Simulation summary

According to r2SCAN+rVV10, BiTeSe4 (space group P2/m) has a ΔH_f of -0.09 eV/atom.
According to DFT (r2SCAN), Pd4AuBi2 (space group C2/m) has a ΔH_f of -0.21 eV/atom.
According to DFT (r2SCAN), RhFeLaSi2 (space group I-4m2) has a ΔH_f of -0.79 eV/atom.
According to r2SCAN+rVV10, C2H2Cu3I2N3 (space group P2/c) has a ΔH_f of -0.03 eV/atom.
At the r2SCAN+rVV10 level, AuNa6Br8 (space group I4/mmm) shows a ΔH_f of -1.44 eV/atom.
According to r2SCAN+rVV10, CuGa2Te4 (space group I-42m) has a ΔH_f of -0.28 eV/atom.
At the r2SCAN+rVV10 level, MnAg2P2S6 (space group C2/c) shows a ΔH_f of -0.46 eV/atom.
According to r2SCAN+rVV10, ZnBrF (space group P2_1/c) has a ΔH_f of -1.72 eV/atom.
At the DFT (r2SCAN) level, Cd2Ag3Ba (space group P6/mmm) shows a ΔH_f of -0.22 eV/atom.
At the r2SCAN+rVV10 level, Li2ScInCl6 (space group R-3) shows a ΔH_f of -2.04 eV/atom.
At the r2SCAN+rVV10 level, RuNa2KCl6 (space group R3) shows a ΔH_f of -1.60 eV/atom.
At the r2SCAN+rVV10 level, N2H8InF5 (space group C2/c) shows a ΔH_f of -1.45 eV/atom.
At the r2SCAN+rVV10 level, C15H16N2O5S (space group P-1) shows a ΔH_f of -0.25 eV/atom.
At the DFT (r2SCAN) level, Al2GaPd (space group P2_1/m) shows a ΔH_f of -0.39 eV/atom.
According to DFT (r2SCAN), NaCd2ZnF8 (space group Cmmm) has a ΔH_f of -2.36 eV/atom.
At the DFT (r2SCAN) level, Ruddlesden–Popper Nb2SrLi2O7 (space group Cmcm) shows a ΔH_f of -2.92 eV/atom.
According to DFT (r2SCAN), BiGa4Au3Ba2 (space group P-4m2) has a ΔH_f of -0.58 eV/atom.
At the DFT (r2SCAN) level, La3AlC (space group Pm-3m) shows a ΔH_f of -0.28 eV/atom.
According to r2SCAN+rVV10, VSeI (space group I-4m2) has a ΔH_f of -0.86 eV/atom.
According to DFT (r2SCAN), Cu3RhSr2Ge4 (space group P-4m2) has a ΔH_f of -0.44 eV/atom.
At the r2SCAN+rVV10 level, Cs2AgSnBr5 (space group Cmc21) shows a ΔH_f of -1.29 eV/atom.
According to DFT (r2SCAN), Cu6Zn2Al (space group C2/m) has a ΔH_f of -0.10 eV/atom.
At the DFT (r2SCAN) level, MnNb4Si3 (space group I4/mcm) shows a ΔH_f of -0.66 eV/atom.
At the DFT (r2SCAN) level, RuTl2RbF6 (space group Pmmn) shows a ΔH_f of -2.16 eV/atom.